First-principles data

Sc2PbS4 [Pnma] by PBE0 => calculated E_gap 3.19 eV
Cs2PbSnBr6 [P4/mmm], P4/mmm order with 33% unlike pairs by HSEsol => calculated E_gap 1.39 eV
Hf6CoNi3Si6 [Cm], +1.5% biaxial strain in the (001) plane by PBEsol => calculated E_gap 0.00 eV
PbSiSe3 [R3m] by PBE => calculated E_gap 0.00 eV